Simulation summary

FePt₄Ni₄ [I4/mmm, no. 139] by EAM (force field) → lowest Γ-point phonon frequency excluding acoustic modes (imaginary reported as negative) 88.99 cm⁻¹
FeMoSe4 [P2/c] by AM05 → DOS within ~0.4 eV of EF 0.575 states/eV per atom